r2SCAN+D3(BJ) gives Li2TeF6 (space group P312) (remark: doubtful: it includes the strain energy of another functional's geometry) a total energy with respect to the P3̄1m configuration with 67% unlike-atom pairs of 59.20 meV atom⁻¹.